First-principles data

| formula | space group | measured | method | result |
|---|---|---|---|---|
| BiInO3 | Pna21 | - | r²SCAN | ΔEf -1.54 eV/atom |
| Ag2Hf3O7 | P63 | - | HSE06 | net magnetization 0.00 Bohr magnetons per atom |
| CuAu2TaTe4 | P-42m, tetragonal | - | r2SCAN+rVV10 | calculated bandgap 1.05 eV |
| SrYb2O3 | P-3m1, trigonal | - | r2SCANh | calculated bandgap 0.12 eV |
| LaRh3Ga2 | P6/mmm, hexagonal | - | r²SCAN | density ρ 9.29 g/cc; cohesive energy (E_coh) 5.19 eV/atom; DOS at EF 0.53 per eV per atom |
| K3Li2Be6F17 | R3, rhombohedral | - | r²SCAN | ΔEf -3.38 eV/atom |
| RbMg8Se8Br | Pm | - | r2SCANh | calculated smallest direct gap 3.82 eV; density ρ 3.28 g/cc; formation energy with respect to competing phases 43 meV/atom |
| PbBiU4N4 | P4/mmm, tetragonal | - | r2SCAN+rVV10 | calculated bandgap 0.00 eV |
| Ba2CaUO6 | Fm-3m | - | r2SCAN+U | shear modulus 54 GPa; Young's modulus E 138 GPa |
| LiAgCrO4 | I-4, tetragonal | - | PBE | V/N 14.9 Å^3/atom |
| NbCoAs | Pnma, orthorhombic | - | r²SCAN | calculated bandgap 0.00 eV |
| RbI | F-43m | RbI (phase not stated): density = 3.602 g/cm³ (single crystal, 180 K) | rev-vdW-DF2 | density ρ 2.55 g/cc; formation energy with respect to competing phases 168 meV/atom |
| La2MoO5 | I4/m, tetragonal | - | PBE | density ρ 6.13 g/cc; formation energy with respect to competing phases 34 meV/atom; cohesive energy (E_coh) 6.69 eV/atom |
| RbSb2O3Br | Fmm2, orthorhombic | - | r2SCAN+rVV10 | V/N 24.0 Å^3/atom |
| Zr2BeC2 | R3m | - | r²SCAN | net magnetization 0.00 Bohr magnetons per atom |
| Cs2MgI4 | P21/m, monoclinic | - | HSE06 | calculated bandgap 4.63 eV |